Simulation summary

r2SCAN+SOC gives the (001) facet of Au2Cu [#139] (21.9 Å film) a density of states within about 0.2 eV of the Fermi energy of 0.264 states/eV per atom.